Relaxed structures from a DFT study of an As vacancy near the interface of Al2O3 on In-terminated InAs(001)

They can include metastable forms and reference structures, such as a clean host or a free molecule. Learned potentials proposed many of the starting structures, and made any amorphous part.

A periodic cell (Al62As39H2In48O104, charge +1), relaxed in r2SCAN:
255
Lattice="12.2171 0 0 0 12.2171 0 -0.1269 -0.2775 28.9809" pbc="T T T"
In 3.309 5.474 0.026
O 10.171 10.053 0
In 2.717 0.219 0.331
In 6.332 8.769 0.535
In 11.964 9.042 0.518
In 6.184 3.044 0.631
In 8.963 6.153 0.58
In 9.267 11.86 0.649
As 1.386 4.23 1.433
As 4.447 7.359 1.647
As 1.467 10.623 1.776
As 10.751 1.395 1.894
As 4.417 1.542 1.869
As 7.423 10.648 1.993
As 10.63 7.456 2.102
As 7.551 4.627 2.156
In 0.088 5.848 3.243
In 3.012 9.018 3.207
In 2.854 3.059 3.337
In 5.92 -0.009 3.435
In 9.179 2.989 3.383
In 9.059 9.101 3.436
In 0.046 12.128 3.449
In 5.899 6.096 3.507
As 1.5 7.506 4.789
As 7.581 1.47 4.867
As 4.39 4.508 4.949
As 10.715 4.492 4.904
As 4.46 10.553 4.855
As 10.63 10.646 4.914
As 1.488 1.488 4.975
As 7.496 7.617 4.96
In 12.172 9.046 6.337
In 9.088 -0.044 6.442
In 6.038 2.996 6.377
In 9.105 6.054 6.357
In 3.035 12.13 6.42
In 12.13 2.971 6.5
In 2.942 6.086 6.477
In 5.995 9.134 6.485
As 4.592 1.431 7.945
As 7.519 4.575 7.893
As 10.576 7.621 7.903
As 1.522 10.55 7.884
As 10.562 1.488 8.012
As 1.417 4.558 7.993
As 4.488 7.587 8.018
As 7.529 10.672 7.987
In -0.017 12.091 9.333
In 3.036 3.002 9.378
In 8.986 3.087 9.476
In 6.021 6.048 9.518
In 12.065 6.113 9.455
In 9.033 9.115 9.485
In 6.09 -0.023 9.596
In 3.023 9.14 9.565
As 1.472 1.493 10.822
As 10.635 10.675 10.904
As 4.484 4.47 11.03
As 10.518 4.64 10.99
As 1.386 7.613 10.987
As 7.612 1.528 11.136
As 7.505 7.587 11.076
As 4.555 10.666 11.154
In 9.919 0.642 12.209
In 11.845 2.747 12.281
In 2.786 5.935 12.438
In 2.853 0.003 12.454
In 12.074 9.153 12.486
In 6.009 3.018 12.645
In 9.014 6.069 12.635
In 5.999 9.036 12.716
As 1.178 4.349 13.899
H 7.219 9.731 13.921
As 4.229 7.499 13.997
As 1.214 10.87 14.002
As 4.265 1.499 14.144
As 10.529 7.703 14.081
As 7.398 4.573 14.293
As 9.625 0.157 14.724
In 9.218 9.801 15.155
In 8.434 2.409 15.387
In 2.791 9.333 15.35
In -0.031 6.011 15.512
In 2.933 3.308 15.556
In 5.575 6.045 15.808
In 5.224 -0.042 16.025
In 11.859 11.865 15.995
O 4.64 10.125 16.13
O 6.836 1.317 16.21
O 11.167 9.872 16.319
O 6.7 7.852 16.47
O 3.934 4.84 16.561
O 10.891 5.225 16.794
O 1.521 6.641 16.923
Al 5.264 8.742 17.087
O 1.352 -0.023 17.238
O 8.299 9.943 17.169
O 4.301 7.295 17.289
O 2.306 2.546 17.416
O 9.03 2.657 17.358
O 1.819 9.468 17.388
O 9.623 7.771 17.505
O 11.47 1.369 17.66
Al 3.111 5.998 17.707
Al 9.687 5.98 17.707
Al 7.914 8.254 17.652
O 8.081 5.274 17.813
Al 10.774 9.127 17.825
Al 7.057 1.258 17.948
Al 0.951 1.522 18.035
Al 1.326 7.95 18.078
O 5.74 0.106 18.155
Al 1.852 10.958 18.359
O 8.555 0.45 18.474
Al 8.238 3.71 18.526
O 5.785 9.559 18.544
Al 8.693 10.953 18.546
Al 9.992 1.685 18.603
O 6.736 2.774 18.79
O 10.425 10.601 18.781
O 12.006 8.376 18.887
O 2.592 4.769 19.039
O 3.374 11.178 19.024
Al 2.859 3.025 19.058
Al 5.044 11.061 19.112
O 2.507 7.301 19.196
O 7.48 7.666 19.252
O 9.991 5.892 19.438
O 5.456 5.092 19.462
O 1.584 1.924 19.697
O 9.234 2.96 19.82
O 0.778 11.388 19.821
Al 6.352 6.453 19.9
O 8.066 10.118 19.917
O 11.718 3.414 19.97
O 4.227 2.567 20.112
Al 5.765 3.517 20.081
Al 11.218 11.419 20.132
O 10.621 0.85 20.209
Al 6.571 9.082 20.222
O 0.242 6.158 20.309
Al 11.158 4.961 20.365
O 5.268 7.777 20.391
Al 1.893 5.539 20.494
Al 3.551 7.828 20.504
Al 11.647 7.763 20.571
O 5.57 10.633 20.807
Al 9.112 6.526 20.864
O 9.895 8.098 20.96
Al 0.605 2.69 21.123
O 7.483 6.047 21.229
Al 1.642 -0.166 21.308
Al 10.037 2.224 21.259
O 2.988 9.317 21.252
Al 8.939 9.681 21.436
O 3.046 6.452 21.486
O 10.623 10.474 21.509
O 3.394 -0.046 21.595
O 5.966 1.017 21.63
Al 4.239 1.554 21.65
O 6.716 3.552 21.58
O 1.599 4.137 21.628
O 10.206 5.429 21.808
O 0.295 8.221 21.981
O 7.373 8.77 21.952
Al 4.117 10.51 21.993
O 1.042 1.245 22.112
O 8.308 11.157 22.312
Al 6.616 11.688 22.277
O 8.81 1.681 22.408
O 11.334 2.699 22.399
O 0.887 10.858 22.391
Al 1.678 9.265 22.504
Al 7.075 2.128 22.592
Al 7.068 5.139 22.71
O 3.911 2.621 22.952
O 5.257 5.147 22.953
Al 3.995 6.383 22.957
O 4.808 7.896 23.148
Al 11.477 10.722 23.066
O 5.402 10.869 23.213
Al 1.418 4.545 23.38
Al 6.52 8.14 23.403
Al 9.008 0.158 23.468
O 10.895 0.163 23.484
O 8.517 4.429 23.483
O 0.062 5.612 23.501
Al 0.007 1.533 23.563
Al 10.366 5.178 23.607
O 3.047 10.345 23.61
O 7.17 0.552 23.781
Al 0.027 7.462 23.815
Al 4.825 3.71 23.908
O 1.808 8.187 23.858
O 2.803 5.524 24.034
O 7.202 6.6 23.981
O 6.433 2.879 24.16
O 0.999 3.071 24.244
O 11.548 9.367 24.179
O 10.409 6.861 24.278
Al 4.284 11.291 24.466
O 4.533 0.673 25.044
O 6.585 9.054 24.989
O 8.955 11.311 24.955
Al 8.345 3.613 25.055
Al 2.703 9.144 25.081
O 0.735 0.81 25.191
O 10.138 4.094 25.198
Al 6.527 1.264 25.337
O 4.548 4.533 25.521
Al 7.507 10.443 25.558
Al 3.395 5.914 25.711
O 0.343 7.511 25.693
Al 1.331 2.402 25.841
Al 7.346 6.401 25.782
O 3.604 7.715 25.772
O 4.226 10.141 25.807
O 8.218 1.994 25.853
Al 12.01 9.279 25.919
Al 10.472 6.95 26.033
O 1.467 10.109 26.029
O 7.31 4.616 26.137
Al 5.229 8.41 26.218
O 6.476 11.726 26.227
O 11.417 10.931 26.416
Al 0.736 11.751 26.426
O 8.771 7.115 26.502
Al 4.135 1.401 26.611
O 5.884 6.848 26.593
Al 9.731 11.175 26.571
O 5.676 2.261 26.668
O 2.806 2.408 26.664
Al 10.94 4.007 26.761
Al 5.705 4.06 26.763
O 0.205 3.095 26.969
O 11.394 5.693 27.006
O 10.748 8.466 26.957
O 8.449 9.969 26.951
O 2.289 5.632 27.052
Al 5.133 10.979 27.132
Al 0.754 6.573 27.167
Al 8.741 1.813 27.58
O 4.074 -0.007 27.739
O 9.517 0.234 27.704
O 5.535 9.399 27.742
Al 9.124 8.588 27.796
O 10.076 2.927 27.858
O 1.001 0.381 27.976
H 9.123 5.045 28.11
O 5.036 4.274 28.382
O 0.944 7.559 28.542
O 7.554 1.668 28.813
In 11.954 2.078 28.79
O 8.04 7.759 28.957

A periodic cell (Al62As39H2In48O104, charge -4, net moment 1 μB), relaxed in r2SCAN:
255
Lattice="12.2171 0 0 0 12.2171 0 -0.1269 -0.2775 28.9809" pbc="T T T"
In 2.658 0.23 0.312
In 6.292 8.764 0.48
In 11.956 9.019 0.54
In 6.161 3.03 0.623
In 8.954 6.17 0.62
In 9.282 11.793 0.647
As 1.353 4.237 1.414
As 4.402 7.352 1.614
As 1.431 10.623 1.799
As 10.691 1.391 1.883
As 4.386 1.525 1.856
As 7.372 10.63 1.961
As 10.606 7.472 2.149
As 7.516 4.625 2.152
In 2.957 8.993 3.24
In 2.807 3.046 3.318
In 0.051 5.825 3.303
In 9.103 2.94 3.416
In 5.864 -0.031 3.452
In 5.844 6.097 3.495
In 8.989 9.092 3.461
In 12.17 12.111 3.452
As 1.406 1.487 4.945
As 7.482 1.453 4.921
As 4.325 4.508 4.941
As 10.63 4.472 4.93
As 1.426 7.516 4.853
As 4.383 10.55 4.893
As 10.55 10.625 4.944
As 7.437 7.595 4.974
In 5.908 2.971 6.443
In 9.025 6.027 6.421
In 12.064 9.023 6.427
In 12.067 2.951 6.525
In 2.869 6.057 6.521
In 5.942 9.118 6.51
In 2.892 12.123 6.452
In 9.007 12.149 6.488
As 7.463 4.507 7.927
As 10.519 1.443 8.028
As 4.373 1.459 7.988
As 1.334 4.527 8.037
As 4.446 7.558 8.023
As 10.491 7.571 7.997
As 1.328 10.615 7.955
As 7.454 10.65 8.03
In 8.987 3.032 9.524
In 2.906 9.139 9.484
In 12.07 -0.074 9.579
In 5.897 -0.043 9.552
In 2.825 2.965 9.584
In 5.956 5.977 9.551
In 11.932 5.978 9.576
In 8.972 9.114 9.588
As 1.358 7.573 10.907
As 7.395 1.542 11.005
As 1.206 1.571 11.141
As 4.415 4.459 11.091
As 7.455 7.515 11.079
As 4.351 10.673 11.085
As 10.447 10.717 11.111
As 10.507 4.412 11.152
In 12.108 9.124 12.438
In 2.793 6.019 12.494
In 2.839 0.108 12.575
In 5.823 8.995 12.556
In 8.943 0.188 12.676
In 6.013 3.023 12.73
In 8.939 5.927 12.661
In 11.599 2.646 13.06
As 10.808 7.41 13.897
As 7.41 10.575 13.879
As 1.374 4.362 13.981
As 1.125 10.888 14.001
As 4.167 7.582 14.078
As 4.477 1.383 14.264
As 7.581 4.385 14.37
In 9.244 9.151 15.085
In 9.393 1.416 15.281
In 2.719 9.466 15.426
In 3.217 3.346 15.507
In 5.831 5.997 15.494
In 0.141 5.968 15.582
H 8.212 7.756 15.651
In 5.893 11.742 15.72
O 7.392 1.021 15.932
In 11.651 11.898 15.957
O 11.039 9.801 16.212
O 4.538 10.021 16.297
O 4.11 5.061 16.503
O 6.279 7.615 16.794
O 1.686 6.822 16.932
O 11.279 5.366 17.148
O 1.258 0.086 17.245
O 9.078 2.465 17.229
O 8.288 9.859 17.226
O 2.484 2.678 17.371
Al 5.041 8.702 17.376
Al 7.874 8.109 17.468
O 1.809 9.6 17.523
O 8.312 5.259 17.578
Al 3.174 6.036 17.643
O 9.652 7.753 17.592
Al 7.364 1.294 17.669
Al 9.856 6.026 17.791
Al 10.694 9.166 17.788
O 6.039 0.092 17.922
O 11.609 1.866 17.873
Al 1.071 1.693 17.952
Al 1.294 8.056 18.142
O 3.969 7.553 18.219
Al 8.377 3.698 18.276
Al 1.92 11.15 18.379
O 8.691 0.438 18.52
Al 8.697 10.933 18.529
O 6.856 2.786 18.561
O 5.754 9.647 18.636
Al 10.071 1.712 18.66
O 10.478 10.668 18.734
O 11.902 8.38 18.834
Al 3.02 3.205 18.987
O 2.634 4.942 19.003
Al 5.161 11.263 19
O 3.479 11.484 18.951
O 7.484 7.702 19.191
O 5.603 5.119 19.347
O 1.719 2.151 19.636
O 9.887 5.889 19.552
O 1.958 7.47 19.625
O 9.365 3.099 19.704
Al 5.932 3.519 19.899
Al 6.38 6.519 19.894
O 0.839 11.519 19.862
O 4.358 2.635 20.004
O 8.131 10.145 19.951
Al 11.249 11.476 20.104
Al 3.618 7.87 20.187
Al 6.629 9.136 20.189
O 10.671 0.894 20.268
O 0.086 6.028 20.394
Al 10.987 4.881 20.452
Al 1.868 5.787 20.459
Al 11.673 7.732 20.505
O 5.355 7.84 20.526
O 11.613 3.303 20.596
O 5.66 10.835 20.758
Al 9.104 6.551 21.005
O 9.944 8.084 21.046
Al 0.958 2.805 21.076
O 3.123 9.382 21.12
Al 10.178 2.328 21.327
O 7.463 6.077 21.253
Al 1.62 -0.068 21.386
O 3.25 6.503 21.36
Al 8.993 9.688 21.44
O 6.733 3.561 21.456
O 10.666 10.502 21.471
O 3.377 0.091 21.593
Al 4.314 1.67 21.59
O 1.772 4.276 21.578
O 6.001 1.132 21.696
O 10.066 5.307 21.938
O 0.33 8.242 21.9
O 7.453 8.756 21.945
Al 4.177 10.635 21.864
O 0.894 1.379 22.109
O 8.846 1.602 22.239
Al 6.673 11.79 22.236
Al 1.764 9.266 22.332
O 8.331 11.128 22.344
O 0.931 10.879 22.388
Al 7.056 5.039 22.637
Al 7.203 2.293 22.663
O 3.72 2.737 22.81
Al 4.113 6.419 22.86
O 11.036 2.962 23.03
O 5.297 5.105 22.968
Al 11.51 10.73 23.023
O 5.441 10.947 23.154
Al 9.056 0.168 23.411
Al 1.671 4.58 23.359
O 0.277 5.609 23.434
O 4.923 7.851 23.361
Al 6.647 8.068 23.364
O 10.932 0.175 23.458
O 8.129 3.881 23.466
O 3.086 10.36 23.499
Al -0.075 1.665 23.646
Al 10.774 4.922 23.568
Al 0.104 7.476 23.749
O 1.855 8.215 23.715
O 7.282 0.597 23.789
Al 4.699 3.685 23.872
O 7.356 6.492 23.9
O 2.974 5.616 24.012
O 11.531 9.359 24.115
O 6.096 2.667 24.171
O 10.573 6.72 24.21
O 1.199 3.15 24.267
Al 4.283 11.297 24.378
O 6.686 9.008 24.938
O 9.001 11.313 24.938
Al 2.656 9.176 24.975
O 4.41 0.642 25.052
O 0.661 0.916 25.211
Al 8.378 3.594 25.152
Al 6.472 1.247 25.29
O 10.055 4.242 25.254
O 4.45 4.379 25.535
Al 7.534 10.449 25.479
O 0.482 7.595 25.627
Al 3.636 6.015 25.722
Al 7.259 6.314 25.685
O 4.263 10.131 25.693
O 3.48 7.822 25.797
Al 11.993 9.269 25.846
O 8.172 1.998 25.9
Al 1.38 2.466 25.871
Al 10.39 6.866 25.932
O 1.453 10.187 25.894
Al 5.171 8.43 25.988
O 7.236 4.564 26.142
O 6.453 11.693 26.15
O 5.621 6.721 26.21
O 8.68 7.04 26.415
O 11.405 10.902 26.403
Al 0.697 11.773 26.361
Al 9.721 11.15 26.562
Al 4.102 1.294 26.655
O 5.652 2.127 26.743
Al 5.645 3.906 26.717
O 2.769 2.29 26.828
Al 10.936 4.06 26.796
O 10.671 8.415 26.784
O 0.213 3.168 26.944
O 11.454 5.742 26.929
O 8.418 9.96 26.916
O 2.389 5.69 27.004
Al 0.833 6.631 27.072
Al 5.139 10.9 27.062
Al 8.737 1.788 27.604
O 5.555 9.29 27.604
O 9.489 0.198 27.706
Al 9.094 8.548 27.704
O 4.077 -0.136 27.756
O 10.082 2.907 27.823
O 0.949 0.32 27.94
H 9.294 5.104 28.157
O 5.059 4.254 28.345
O 0.914 7.605 28.474
In 12.014 2.07 28.783
O 7.579 1.682 28.863
In 3.173 5.143 28.945
O 7.989 7.715 28.857
O 10.039 9.71 28.897

A periodic cell (Al62As39H2In48O104, charge -3), relaxed in r2SCAN:
255
Lattice="12.2171 0 0 0 12.2171 0 -0.1269 -0.2775 28.9809" pbc="T T T"
In 3.291 5.463 0.006
In 2.69 0.177 0.316
In 6.291 8.779 0.518
In 11.941 9.012 0.497
In 6.156 3.02 0.637
In 8.928 6.146 0.579
In 9.266 11.816 0.648
As 1.369 4.232 1.435
As 4.416 7.349 1.636
As 1.427 10.597 1.778
As 10.723 1.365 1.897
As 4.378 1.515 1.856
As 7.384 10.638 1.979
As 10.604 7.44 2.092
As 7.524 4.612 2.15
In 2.963 8.989 3.231
In 2.82 3.035 3.339
In 0.036 5.82 3.28
In 9.133 2.948 3.401
In 9.017 9.072 3.437
In 5.863 6.081 3.509
In -0.01 12.086 3.464
In 5.863 12.179 3.455
As 1.447 7.481 4.812
As 7.517 1.442 4.882
As 1.43 1.469 4.947
As 4.35 4.489 4.939
As 10.662 4.459 4.917
As 4.394 10.532 4.879
As 10.573 10.6 4.921
As 7.464 7.59 4.955
In 5.954 2.956 6.424
In 9.051 6.028 6.406
In 12.087 8.993 6.4
In 12.093 2.936 6.523
In 2.889 6.039 6.509
In 5.968 9.107 6.497
In 2.922 12.105 6.45
In 9.028 12.131 6.465
As 7.495 4.502 7.897
As 1.361 10.575 7.918
As 4.426 1.438 7.955
As 10.533 1.429 8
As 1.356 4.516 8.021
As 4.469 7.543 7.992
As 10.523 7.557 7.978
As 7.481 10.64 8.007
In 5.935 -0.054 9.547
In 2.881 2.955 9.54
In 9.008 3.027 9.507
In 5.984 5.971 9.53
In 2.936 9.114 9.472
In 12.097 12.113 9.529
In 11.96 5.968 9.57
In 9.005 9.112 9.572
As 1.385 7.559 10.895
As 7.426 1.54 10.993
As 7.491 7.505 11.046
As 1.261 1.538 11.058
As 10.526 4.406 11.13
As 4.444 4.451 11.06
As 4.385 10.652 11.056
As 10.481 10.722 11.083
In 12.139 9.129 12.415
In 2.857 0.079 12.536
In 2.809 5.986 12.483
In 5.877 8.994 12.533
In 9.018 0.229 12.663
In 6.035 3.022 12.715
In 8.962 5.925 12.655
In 11.637 2.571 12.944
As 7.477 10.596 13.839
As 1.353 4.31 13.925
As 10.815 7.436 13.861
As 4.205 7.573 14.023
As 1.153 10.878 13.99
As 4.496 1.355 14.208
As 7.593 4.385 14.361
In 9.261 9.159 15.101
In 9.368 1.434 15.337
In 2.773 9.447 15.405
In 3.178 3.254 15.458
In 0.072 5.912 15.512
In 5.807 5.977 15.502
H 8.281 7.727 15.662
In 5.923 11.739 15.673
In 11.663 11.902 15.933
O 7.369 1.037 15.958
O 11.041 9.822 16.231
O 4.614 10.069 16.203
O 4.082 4.951 16.422
O 6.341 7.577 16.804
O 11.087 5.203 16.929
O 1.503 6.662 16.96
O 1.232 0.078 17.246
Al 5.067 8.696 17.247
O 8.244 9.843 17.203
O 9.051 2.48 17.26
O 2.466 2.636 17.36
Al 3.109 5.971 17.494
Al 7.918 8.091 17.473
O 1.8 9.61 17.455
O 3.794 7.582 17.586
O 9.71 7.75 17.62
Al 7.329 1.271 17.704
O 8.239 5.279 17.688
Al 9.835 5.988 17.741
Al 10.807 9.132 17.808
O 6.013 0.071 17.936
O 11.578 1.828 17.894
Al 1.044 1.679 17.959
Al 1.461 8.024 18.098
Al 8.342 3.689 18.325
Al 1.882 11.129 18.368
O 8.696 0.405 18.493
Al 8.7 10.898 18.5
O 6.829 2.756 18.616
O 5.692 9.6 18.6
Al 10.038 1.703 18.682
O 12.05 8.386 18.843
O 10.47 10.611 18.765
Al 3.027 3.17 18.965
O 2.678 4.91 18.971
Al 5.115 11.22 18.969
O 3.434 11.448 18.972
O 7.514 7.698 19.214
O 5.589 5.086 19.386
O 9.994 5.879 19.493
O 1.707 2.145 19.64
O 2.206 7.435 19.556
O 9.293 3.045 19.746
Al 6.389 6.492 19.86
O 8.074 10.172 19.934
O 0.806 11.511 19.873
O 4.343 2.628 20.038
Al 5.931 3.502 19.96
Al 6.592 9.127 20.145
Al 11.215 11.475 20.12
O 10.638 0.896 20.303
Al 1.95 5.752 20.428
O 0.198 6.095 20.363
O 5.298 7.802 20.406
Al 11.098 4.967 20.485
Al 11.691 7.77 20.499
Al 3.578 7.9 20.522
O 11.595 3.341 20.55
O 5.592 10.791 20.755
Al 9.108 6.576 20.877
O 9.933 8.123 20.955
Al 0.924 2.817 21.065
O 7.481 6.08 21.225
O 3.043 9.418 21.248
Al 10.139 2.368 21.325
Al 1.564 -0.048 21.391
Al 8.962 9.697 21.406
O 6.76 3.557 21.535
O 3.188 6.476 21.502
O 10.63 10.514 21.498
O 3.325 0.101 21.607
O 5.974 1.075 21.649
Al 4.284 1.65 21.588
O 1.772 4.26 21.601
O 10.122 5.438 21.876
O 0.307 8.268 21.925
O 7.39 8.785 21.916
Al 4.12 10.674 21.901
O 0.862 1.405 22.117
Al 6.633 11.713 22.198
O 8.808 1.65 22.298
O 8.309 11.137 22.333
Al 1.674 9.324 22.442
O 0.872 10.931 22.434
Al 7.123 2.166 22.595
Al 7.122 5.107 22.669
O 3.855 2.689 22.886
O 10.986 2.973 22.984
O 5.336 5.129 23.005
Al 4.104 6.387 22.96
Al 11.448 10.758 23.061
O 5.395 10.937 23.161
O 4.87 7.893 23.265
Al 9.015 0.181 23.418
Al 1.584 4.619 23.383
O 0.181 5.617 23.444
Al 6.59 8.132 23.359
O 10.883 0.205 23.485
O 8.45 4.27 23.511
Al 12.096 1.701 23.65
Al 10.513 4.915 23.577
O 3.03 10.429 23.59
O 7.21 0.567 23.777
Al 0.038 7.444 23.778
O 1.791 8.257 23.799
Al 4.808 3.692 23.903
O 7.296 6.595 23.92
O 2.93 5.613 24.077
O 6.347 2.804 24.172
O 11.49 9.381 24.154
O 1.147 3.158 24.277
O 10.486 6.718 24.265
Al 4.285 11.331 24.421
O 8.969 11.33 24.94
O 4.51 0.699 25.044
O 6.622 9.054 24.951
Al 2.643 9.215 25.029
Al 8.36 3.619 25.129
O 0.622 0.927 25.243
Al 6.516 1.266 25.314
O 10.08 4.168 25.345
O 4.496 4.403 25.544
Al 7.516 10.462 25.5
Al 7.271 6.362 25.695
O 0.405 7.566 25.662
O 4.254 10.177 25.75
Al 3.619 6.016 25.758
O 3.49 7.838 25.806
O 8.199 2.007 25.903
Al 1.352 2.476 25.881
Al 11.975 9.276 25.879
Al 10.408 6.876 25.993
O 1.431 10.189 25.977
Al 5.164 8.459 26.061
O 7.249 4.606 26.155
O 6.476 11.722 26.2
O 5.635 6.755 26.265
O 11.386 10.917 26.436
Al 0.674 11.796 26.409
O 8.683 7.082 26.455
Al 4.131 1.347 26.644
Al 9.704 11.175 26.557
O 5.678 2.188 26.73
O 2.774 2.306 26.788
Al 5.672 3.969 26.76
Al 10.94 4.051 26.861
O 10.687 8.423 26.873
O 8.422 9.967 26.92
O 0.228 3.164 27.019
O 2.39 5.693 27.04
O 11.441 5.737 27.017
Al 0.82 6.62 27.106
Al 5.157 10.941 27.102
Al 8.743 1.805 27.616
O 9.489 0.213 27.713
Al 9.079 8.56 27.735
O 5.549 9.329 27.656
O 4.088 -0.078 27.754
O 10.098 2.902 27.914
O 0.952 0.355 27.996
H 9.186 5.074 28.1
O 5.038 4.268 28.381
O 0.957 7.597 28.503
In 11.982 2.077 28.824
O 7.566 1.672 28.859
O 7.973 7.722 28.888
O 10.006 9.719 28.949
